HfF₄(100) with an extra HfF₄ formula unit, ligand transfer F* + Hacac → acac* + HF, which hands acac to the added Hf atom (originally bonded to 6 F), 1.52 nm^2 surface supercell / r2SCAN+rVV10 (remark: not checked against measurements) / adsorption energy before reaction (negative if bound) -2.12 eV / reaction energy (from the separated reactants to the separated products) -0.83 eV / reaction energy (from the separated reactants to the adsorbed products, before desorption) -1.37 eV / desorption energy of the gaseous product 0.54 eV / reaction energy (from the separated reactants to the separated products, in the surface's lowest form found) -1.03 eV
amorphous InGaZnO4 with 6.9 OH per nm², band of the bend of OH bonded to Ga and In (mixed with the bend of OH bonded to two Zn; the 3rd highest in wavenumber of 4 such; one mode per cell) at the reacting site after the step O-H* + WF6 → O-WF5* + HF, 1.2 nm² cell / r2SCAN+rVV10 (remark: one small patch, and a learned potential made the glass; the product may have lower forms) / share of the named motion in the band 75 %
In-Ga-Zn oxide (amorphous, 1:3:6 metal atomic ratio), Zn atom (bonded to 4 O at 1.95 to 1.98 Å), pristine, quenched model 5 / LAK on r2SCAN geometries (remark: such values missed their lab check; a learned potential made the glass) / quadrupole coupling C_Q of ⁶⁷Zn 11.0 MHz
interstitial H near the interface of Si2N2O on Si(001), 1.3 Å into the Si from interface 2, bonded to 2 Si at charge +1, bonded to 1 Si at charge -1, Fermi level at the VBM of Si, against H2 molecules / HSE (remark: one site in one model; not checked against measurements) / formation energy (charge +1) 0.19 eV / formation energy (charge 0) 1.05 eV / formation energy (charge -1) 2.01 eV
hydroxyl-covered hexagonal La₂O₃(0001) bearing 10.0 OH groups per square nanometer, N atom (in C6H18N3Zr; bonded to 2 C and Zr; accepting an H bond from O; one of 3 alike) of the adsorbed product of the step O-H* + Zr(NMe2)4 → O-Zr(NMe2)3* + HNMe2, coverage = 0.83/nm2 / HSE06 ΔSCF on r2SCAN+rVV10 geometries (remark: its lab check passed, but had no case like this; one of several forms of this termination; the surface is metastable, as it has a lower form; the product may have lower forms; a little less sure, as it converged slowly) / core-level N 1s binding energy (from the vacuum level of the adsorbate-free surface, calibrated to one measured line) 400.97 eV
aqueous [Hf(HPO4)(OH)(H2O)4]⁺, pentagonal bipyramidal, singlet, ligand bound by 2 phosphoryl O, protonated at phosphoryl O; ligand, in any protonation state: phosphate / B3LYP-D4/C-PCM with no outer waters / highest harmonic wavenumber 3906 cm-1
aqueous conversion of [Ti(C2O4)2(OH)(H2O)]⁻ (octahedral, singlet, ligand bound by 4 carboxyl O) to [Ti(C2O4)2(OH)(H2O)2]⁻ (pentagonal bipyramidal, singlet, ligand bound by 4 carboxyl O), balanced by liquid water; ligand, in any protonation state: oxalate / ωB97M-V/SMD//B3LYP-D4 with 12 explicit outer waters and a learned potential's vibrations (remark: not checked against measurements; unsure by about 10 kJ/mol) / standard Gibbs energy change at 25 °C 10.0 kJ/mol
one Sc atom on free-standing monolayer h-BN with a Stone-Wales defect, where it lands from above / r2SCAN+rVV10 / Bader charge of Sc 1.83 e / Hirshfeld moment of Sc 0.18 μB / net spin moment 1 μB / shortest Sc-N distance 1.98 Å / shortest Sc-B distance 2.45 Å
tungsten disilicide in I4/mmm, V_Si–C complex / PBEsol on rescaled r2SCAN geometries (remark: not checked against measurements) / log10 of the vacancies per host atom needed to trap half of the C (100 °C) -39.8 / log10 of the vacancies per host atom needed to trap half of the C (400 °C) -22.1 / log10 of the vacancies per host atom needed to trap half of the C (800 °C) -14.0
amorphous oxide of Ga and Zn in the atomic ratio 1:1, O atom (bonded to 2 Ga and 2 Zn at 1.83 to 2.47 Å), pristine, quenched model 8 / LAK on r2SCAN geometries (remark: such values missed their lab check; a learned potential made the glass) / quadrupole coupling C_Q of ¹⁷O 4.65 MHz
Mo_i in amorphous Zr₂Al₂O₇, in charge state +5, EF = (E_VBM + E_CBM)/2, averaged over the most favourable site per cell / HSE06 on r2SCAN geometries (remark: not checked against measurements; a learned potential made the glass) / solution energy (against a free Mo atom) -4.54 eV
amorphous Si2N2O, reaction Si-N + H2S → Si-SH + H-N of one molecule with one Si-N bond, at one 1.87 Å bond picked for a low transition state and for a low product, with the attacked Si bonded to 1 O and 3 N, and the leaving N to 3 Si at angles of 89° and 153° to the bond, before the molecule comes / r2SCAN+rVV10 (remark: a learned potential made the glass) / Bader charge of the attacked Si 3.10 e / Bader charge of the leaving N -2.27 e
reaction of HF with Al(OH)F(H₂O)–OAl(OH)₂(H₂O) (model compound for Al₂O₃) that cleaves the Al–O linkage in aqueous solution, 3 added explicit waters, c(etchant) = 1 mol/L, via initial addition of the new group to the metal / ωB97M-V/C-PCM//B3LYP-D4 (remark: this method missed its lab check; includes the metal's uptake of water; the metal may hold too few waters; forms with a further bridge, which can be much lower, were left out) / Gibbs energy of the first transition state relative to the separated reactants (Al-F forms, 25 °C) -15.5 kJ/mol
In-Ga-Zn oxide (amorphous, 1:3:2 metal atomic ratio), In atom (bonded to 4 O and 1 H; to 5 O without the defect; 1.95 Å from the defect) at an O vacancy holding one H (charge +1; as H on metal; the missing O was bonded to 2 In and 1 Ga; nearest metals In at 1.9 Å, In at 2.1 Å, Ga at 2.8 Å, Zn at 3.3 Å and Ga at 3.4 Å) / r²SCAN (remark: not checked against measurements; a learned potential made the glass; without the cell's charged background, about 0.2 eV higher per unit of positive charge; with the core hole its sign may differ) / initial-state In 1s binding-energy shift (relative to its element's mean in the defect-free film) 0.50 eV / initial-state In 1s binding-energy shift (relative to the same atom without the defect) 0.69 eV
diamond cubic Si in Fd-3m, Al on Si's site next to interstitial Cr, net spin 4 μB at charge +1 and 5 μB at charge 0 / r²SCAN (remark: from an extrapolated curve; such barriers missed their lab check, and real ones can be far lower) / classical capture barrier from the configuration-coordinate curves (electron capture at charge +1) 1.85 eV / classical capture barrier from the configuration-coordinate curves (hole capture at charge 0) 0.06 eV
interstitial H in amorphous In-Ga oxide (In:Ga = 1:1), 180-atom sample no. 4, Fermi level at the conduction band minimum, against ½H2 / HSE06 (relaxed in HSE06) (remark: a learned potential made the glass; the activation energy is too high, to judge by measurements) / lowest formation energy plus long-range migration barrier (charge +1) 0.26 eV
monoclinic ZrO2 in P21/c, Ti on Zr's site next to interstitial O, charge -1, spin 1/2, about C1 symmetry, nucleus: Zr with 7 O at 2.06 to 2.28 Å, 3.2 Å from the atom with the most spin / r2SCAN on HSE06 geometries (remark: this charge is never the stable one; the isotropic part is numerically unsure by about 3 MHz; the isotropic part lacks core polarization; in a test radical the isotropic part was over 25% off the all-electron value) / isotropic ⁹¹Zr hyperfine coupling a 6.36 MHz
niobium carbide in Fm3̄m, V_Nb–N complex, N adjacent to 5 Nb, with C of the host shifted off the regular lattice sites / PBEsol on rescaled r2SCAN geometries (remark: not checked against measurements) / binding energy of interstitial N to the vacancy (positive if they attract, without zero-point energy) 4.16 eV / binding energy of interstitial N to the vacancy (positive if they attract, with zero-point energy from r2SCAN) 4.16 eV
near-interfacial oxygen vacancy in the Al₂SiO₅/GaN(0001) system, Ga-face (0001) GaN/a-Al₂SiO₅ interface 1, site 2.6 Å into the Al₂SiO₅, bonded to 2 Si / HSE (remark: one site in one model) / net spin moment (charge state +1) 1 μB / shortest distance across the vacancy, Si-Si (charge state +1) 3.74 Å / largest Hirshfeld spin of one atom, on Si (charge state +1) 0.61 μB
monoclinic gallium oxide, Ca–Fe defect pair (CaGa–FeGa), minimum-energy configuration at every charge state / DD-r2SCAN (remark: the supercell may bias an open shell's anisotropy; not checked against measurements) / lowest principal value of the elastic dipole (positive if it expands the crystal) (charge -1, Fermi level at the valence band top) 15.6 eV / middle principal value of the elastic dipole (positive if it expands the crystal) (charge -1, Fermi level at the valence band top) 17.6 eV / highest principal value of the elastic dipole (positive if it expands the crystal) (charge -1, Fermi level at the valence band top) 20.7 eV
splitting of surface-bound CH₃CH(CH₃)OH into surface-bound CH₃CH(CH₃)O and one H adatom on Ru(0001) with C6H5C2H5 preadsorbed at an areal density of 1.3 nm⁻², 1.59 nm² cell, PhEt: ethylbenzene / optB88-vdW//rev-vdW-DF2 (remark: the same calculation in rev-vdW-DF2 missed its lab check on clean surfaces' barriers; the clean surface's cell may differ in width) / energy of the transition state less that on the clean surface, both relative to the gas -0.04 eV
amorphous WO3, reaction W-O + H2O → W-OH + H-O of one molecule with one W-O bond, at one 1.69 Å bond picked as typical, with the attacked W bonded to 5 O, and the leaving O to 1 W / r2SCAN+rVV10 (remark: barely checked against measurements; a learned potential made the glass; its cells are open ones, with large voids; probably about 0.2 eV too low, to judge by coupled cluster on molecules; the search is unsure in glasses with a metal; the attacked bond doesn't fully break) / transition-state energy (relative to the free gas and the empty glass) 0.28 eV / activation barrier (from the molecule's lowest state beside the bond) 1.01 eV
gas-phase dissociative electron attachment e⁻ + IrCp(NCMe) → Ir(NCMe) + Cp⁻, NCMe: acetonitrile / ωB97M-V//ωB97X-D3(BJ) (remark: not checked against measurements) / thermochemical threshold energy at 0 K 2.89 eV
molybdenum monocarbide in P6̄m2, V in solid solution, rich limits from the elemental reference phases or the onset of spontaneous vacancy formation, neglecting secondary compound phases / r²SCAN (remark: this method missed its lab check) / equilibrium activation energy of diffusion by Mo vacancies, from its most stable site (Mo-rich) 8.72 eV / equilibrium activation energy of diffusion by Mo vacancies, from its most stable site (C-rich) 8.29 eV